| Formula | Case | Theory | Remark | XPS chemical shift of Zr 3d5/2 from the substrate component [eV] |
|---|---|---|---|---|
| hydroxylated monoclinic ZrO2(-111) surface (4.5 bridging OH/nm²) | surface Zr atom (bonded to 6 O, and to O of the adsorbate; 1.7 Å below the adsorbate-free surface's top heavy atom; one of 2 alike) beside the adsorbed product of the step OH* + CF3COOH → O2CCF3* + H2O, adsorbed at a surface density of 0.75 × 10¹⁴ per cm² | PBEsol ΔSCF on r²SCAN+rVV10 geometries | its lab check passed, but had no case like this; the product may have lower forms; less sure for a transition metal in a compound | 0.13 |